{"formula": "AgZnPO4", "sg": "I-4", "case": "(100) surface, 10.2 Å film", "xc": "SCAN+rVV10", "ionization potential [eV]": 7.16}
{"formula": "H3CdSI3", "sg": "P1", "case": "sheet, 4 layers", "xc": "r2SCAN+D3(BJ)", "remark": "doubtful", "ionization potential [eV]": 4.68}
{"formula": "GaSe", "case": "S substituting for Se (S_Se) (site 1 of 3) in a sheet, 1/18 substitution", "xc": "r²SCAN", "ionization potential [eV]": 5.84}
{"formula": "SnZnS2", "sg": "P63mc", "case": "ultrathin sheet, 1-layer", "xc": "LDA", "remark": "doubtful", "ionization potential [eV]": 4.49}
{"formula": "LaNiO3", "sg": "R-3c", "case": "(11-20) surface, 5.4 Å film", "xc": "HSEsol", "remark": "doubtful: this k-mesh is coarse for a metal", "ionization potential [eV]": 6.77}
{"formula": "CuInS2", "case": "(010) film, about 8 Å thick (on the ordered crystal's own axes)", "xc": "WC", "ionization potential [eV]": 5.35}
{"formula": "CaZnO2", "sg": "Pnma", "case": "(001) surface, 5.3 Å film", "xc": "HISS", "ionization potential [eV]": 7.14}
{"formula": "Bi3SbS6", "sg": "Cmc21", "case": "(110) surface plane, 8.5 Å slab", "xc": "WC", "ionization potential [eV]": 5.29}
{"formula": "Ga2Al3As3Sb2", "sg": "I-4m2", "case": "(100) surface plane, 6.2 Å slab", "xc": "GAM", "ionization potential [eV]": 4.66}
{"formula": "hexagonal K3Bi", "sg": "P63/mmc", "case": "(0001) surface, 10.9 Å film", "xc": "LDA", "ionization potential [eV]": 1.78}
{"formula": "ordered Cd0.75Hg0.25Te", "sg": "P3m1", "case": "(11-20) surface plane, 9.2 Å slab", "xc": "HISS", "ionization potential [eV]": 6.03}
{"formula": "Ca2WO5", "sg": "C2", "case": "(001) surface plane, 5.4 Å slab", "xc": "BLYP", "ionization potential [eV]": 4.62}
{"formula": "ordered In0.75Al0.25Sb", "sg": "P3m1", "case": "(11-20) surface plane, 11.3 Å slab", "xc": "rVV10", "ionization potential [eV]": 4.84}
{"formula": "Na2CdSiSe4", "sg": "I-4", "case": "(100) surface, 6.7 Å film", "xc": "HSEsol", "ionization potential [eV]": 6.15}
{"formula": "Ge4Si", "sg": "C2/m", "case": "(100) surface, 11.5 Å film, hydrogen-capped", "xc": "r²SCAN", "ionization potential [eV]": 4.70}
{"formula": "Ge2Si3", "sg": "C2/c", "case": "(110) surface, 9.4 Å film, hydrogen-capped", "xc": "r²SCAN", "ionization potential [eV]": 4.89}